{"formula": "Ni3Al", "sg": "Pm-3m", "case": "random distribution of nickel vacancies, 4% of Ni sites or 2.9 defects per 100 total sites, initial magnetic moments parallel", "xc": "LDA on PBEsol geometries", "remark": "any ferromagnetism of this host is weak, and may not be real", "mean size of an atom's magnetic moment [μB]": 0.07, "largest size of an atom's magnetic moment [μB]": 0.14}